corundum (Al$_{2}$O$_{3}$), hydrogen–fluorine complex (H$_\text{i}$–F$_\text{O}$), charge 0, atom: Al with 1 H at 1.73 Å, 5 O at 1.85 to 2.11 Å and 1 F at 2.16 Å, 1.7 Å from the defect
functional: r2SCAN ΔSCF
remark: such values missed their lab check, which had only other elements
ΔBE(Al 2p) vs. defect-free bulk: 0.06 eV
Al 2p initial-state CLS vs. defect-free bulk: 0.28 eV
ΔE$_{B}$(Al 2p) due to final-state effects (vs. the pristine host): -0.22 eV